{"compound": "flinkite (AsH₄Mn₃O₈)", "method": "r2SCAN+U", "net magnetization [Bohr magnetons per atom]": 0.00}
{"compound": "CrO₄Y", "space_group": "I4₁22", "method": "r2SCAN+U", "net magnetization [Bohr magnetons per atom]": 0.17}
{"compound": "FeO₆RhSr₂", "space_group": "Fm-3m", "method": "r2SCAN+U", "net magnetization [Bohr magnetons per atom]": 0.70}
{"compound": "AcRb₃Te₆U₂", "space_group": "C2/m", "method": "r2SCAN+rVV10", "net magnetization [Bohr magnetons per atom]": 0.50}
{"compound": "Cs2MnNp2S6", "space_group": "C2/m", "method": "r2SCAN+rVV10", "net magnetization [Bohr magnetons per atom]": 0.00}
{"compound": "LiTlPu2O8", "space_group": "Cmmm", "method": "DFT-r2SCAN", "net magnetization [Bohr magnetons per atom]": 0.00}
{"compound": "Cl₅FeMnTl", "space_group": "P-1", "method": "r2SCAN+U+rVV10", "net magnetization [Bohr magnetons per atom]": 0.00}
{"compound": "GaNi₆Se₂", "space_group": "I4mm", "method": "DFT-r2SCAN", "net magnetization [Bohr magnetons per atom]": 0.03}